Calculations on Ba₂As₂O₅ (P2₁/c) with r²SCAN yield a mean Ba on-site force constant of 95 N/m, a mean As on-site force constant of 394 N/m and a mean O on-site force constant of 168 N/m.

Calculations on yttrium carbonate (I2₁3) with r²SCAN yield a mean Y on-site force constant of 211 N/m, a mean C on-site force constant of 952 N/m and a mean O on-site force constant of 422 N/m.

Calculations on vlodavetsite (Ca₂Al(SO₄)₂ClF₂·4H₂O) with r²SCAN yield a mean F on-site force constant of 146 N/m.

With r²SCAN, we obtain for Ba2Sc2O5 (P4/mmm) a mean Ba on-site force constant of 101 N/m, a mean Sc on-site force constant of 283 N/m and a mean O on-site force constant of 140 N/m.

With r2SCAN+rVV10, we obtain for ordered W₀.₈₇₅Mo₀.₁₂₅Se₂ (P6̄m2) a mean W on-site force constant of 374 N/m, a mean Mo on-site force constant of 366 N/m and a mean Se on-site force constant of 203 N/m.

Calculations on potassium sodalite (K₄Al₃Si₃O₁₂Cl) with r²SCAN yield a mean K on-site force constant of 49 N/m, a mean Al on-site force constant of 483 N/m, a mean Si on-site force constant of 771 N/m, a mean O on-site force constant of 345 N/m and a mean Cl on-site force constant of 33 N/m.

With r²SCAN, we obtain for Ba₂CuOsO₆ (I4/mmm) a mean Ba on-site force constant of 95 N/m, a mean Cu on-site force constant of 119 N/m, a mean Os on-site force constant of 652 N/m and a mean O on-site force constant of 138 N/m.

With r2SCAN+U, we obtain for FeV₂O₄ (I4₁/a) a mean Fe on-site force constant of 142 N/m, a mean V on-site force constant of 301 N/m and a mean O on-site force constant of 204 N/m.